{"formula": "Sr2HfTiO6", "sg": "Amm2, #38", "case": "biaxially strained by -1.5% in the (001) plane", "xc": "PBEsol", "remark": "doubtful", "hole mass (harmonic mean over directions) [m_e]": 1.415}
{"formula": "BaSrZr2O6", "sg": "Fm-3m, #225", "xc": "WC", "remark": "doubtful", "hole mass (harmonic mean over directions) [m_e]": 1.199}
{"formula": "SnPtS2Se2", "case": "two-dimensional (2D) nanosheet, biaxial strain ε∥ = -1.2%", "xc": "RPBE", "hole mass (harmonic mean over directions) [m_e]": 0.417}
{"formula": "InP2N3", "sg": "Cm, #8", "xc": "PBEsol", "hole mass (harmonic mean over directions) [m_e]": 0.606}
{"formula": "B-Nb2O5", "sg": "C2/c, #15", "case": "ε = +2% along [010], all other strain components zero", "xc": "PBE", "hole mass (harmonic mean over directions) [m_e]": 2.781, "energy relative to the unstrained cell [meV/atom]": 2.483, "uniaxial stress, positive in tension [GPa]": 3.668}
{"formula": "H2SeO4", "sg": "P212121", "xc": "r²SCAN+D3(BJ)", "remark": "doubtful", "hole mass (harmonic mean over directions) [m_e]": 4.683}
{"formula": "InScO3", "sg": "R3c, #161", "case": "pressurized to 10 GPa", "xc": "LDA", "hole mass (harmonic mean over directions) [m_e]": 1.808}
{"formula": "matlockite-type BaFI", "sg": "P4/nmm, #129", "xc": "PBE", "remark": "doubtful", "hole mass (harmonic mean over directions) [m_e]": 1.003}
{"formula": "MoWO6", "sg": "Amm2", "case": "+1.6% biaxial strain in the (001) plane", "xc": "PBEsol", "remark": "doubtful", "hole mass (harmonic mean over directions) [m_e]": 1.661}
{"formula": "Zn3InGaO6", "sg": "R3m, #160", "case": "-1.5% uniaxial strain parallel to [0001]", "xc": "PBE", "hole mass (harmonic mean over directions) [m_e]": 0.931, "energy relative to the unstrained cell [meV/atom]": 1.546, "uniaxial stress, positive in tension [GPa]": -2.504}
{"formula": "AgCu5Cl6", "sg": "P3m1, #156", "xc": "LDA", "hole mass (harmonic mean over directions) [m_e]": 0.875, "shear modulus (Hill average) [GPa]": 10.33, "Young's modulus (Hill average) [GPa]": 29.47, "elastic constant C11 [GPa]": 74.28, "elastic constant C12 [GPa]": 56.64}
{"formula": "In3Al2GaSe4Te2", "case": "two-dimensional (2D) nanosheet, uniaxial ε = +1.5% along the shortest lattice translation", "xc": "PBE+D4", "hole mass (harmonic mean over directions) [m_e]": 0.305}
{"formula": "half-Heusler TiPtGe", "sg": "F-43m, #216", "case": "biaxially strained by -0.8% in the (001) plane", "xc": "GLLB-SC", "hole mass (harmonic mean over directions) [m_e]": 0.624}
{"formula": "LaCuSTe", "sg": "P21/c", "case": "+1.5% biaxial strain in the (010) plane, other dimensions held", "xc": "PBEsol", "hole mass (harmonic mean over directions) [m_e]": 0.312, "energy relative to the unstrained cell [meV/atom]": 4.379, "mean in-plane stress, positive in tension [GPa]": 2.112}
{"formula": "La4Y2O9", "sg": "C2/m, #12", "case": "biaxially strained by +1% in the (001) plane", "xc": "LAK", "remark": "doubtful", "hole mass (harmonic mean over directions) [m_e]": 1.681}
{"formula": "FeAs2", "sg": "Pnnm, #58", "xc": "vdW-DF", "remark": "doubtful: the gap is so narrow that the bands may be inverted", "hole mass (harmonic mean over directions) [m_e]": 1.610}
{"formula": "Mo4SSe7", "sg": "Cm", "case": "at 3 GPa", "xc": "GFN1-xTB (tight binding)", "hole mass (harmonic mean over directions) [m_e]": 1.051}
{"formula": "Cd4MgTe5", "sg": "R3m", "xc": "AM05", "hole mass (harmonic mean over directions) [m_e]": 0.203}
{"formula": "CsO3Cl", "sg": "Pmn21, #31", "case": "biaxially strained by +4.5% in the (100) plane", "xc": "LDA", "remark": "doubtful", "hole mass (harmonic mean over directions) [m_e]": 2.721}
{"formula": "In4Ga2P3As3", "sg": "Cm, #8", "case": "biaxially strained by -1.5% in the (001) plane", "xc": "optB86b-vdW", "remark": "doubtful: the gap is so narrow that the bands may be inverted", "hole mass (harmonic mean over directions) [m_e]": 0.068}
{"formula": "ordered Mg0.5Hg0.5Cl2", "sg": "P-4m2, #115", "xc": "PBE+D3(BJ)", "remark": "doubtful", "hole mass (harmonic mean over directions) [m_e]": 1.377}
{"formula": "Mg2CdZn2S5", "sg": "Imm2, #44", "xc": "PBEsol", "hole mass (harmonic mean over directions) [m_e]": 0.578, "shear modulus (Hill average) [GPa]": 22.84, "Young's modulus (Hill average) [GPa]": 61.44, "Poisson's ratio (Hill average)": 0.345, "longitudinal speed of sound in a polycrystal [km/s]": 5.261}
{"formula": "InGa4Al3N8", "sg": "Cm, #8", "xc": "PBEsol", "hole mass (harmonic mean over directions) [m_e]": 0.633}
{"formula": "HfSiO4", "sg": "R-3m, #166", "case": "biaxially strained by -0.75% in the (0001) plane", "xc": "r2SCAN", "remark": "doubtful", "hole mass (harmonic mean over directions) [m_e]": 2.086}